r2SCAN meta-GGA gives a silver interstitial (Ag_{i}) in ordered Cd0.6Zn0.4Te0.2Se0.8 in Imm2 a ΔV_rel(Ag_i) of 19.5 Å³ and a M_tot(host cell + one Ag atom) − M_tot(host cell) of 0.00 μ_B. r2SCAN meta-GGA predicts that interstitial Ag in MgIn2GeN4 in I-42m (remark: with one Mg atom pushed out of its site) has a ΔV_rel(Ag_i) of 22.7 Å³. r2SCAN meta-GGA gives a silver interstitial (Ag_{i}) in Al3Hf3C5 in P63/mmc a ΔV_rel(Ag_i) of 20.2 Å³ and a M_tot(host cell + one Ag atom) − M_tot(host cell) of 0.00 μ_B.